DFT results

## Ni2InGa2, (10-10) film, about 11 Å thick (on the ordered crystal's own axes), with Al for the outermost Ga
hybrid DFT (HSE06) results
remark: doubtful
workfunction: 4.72 eV

## La5CS4 in I4/m, (110) face, thickness t = 19.3 Å
vdW-DF2 results
workfunction: 2.91 eV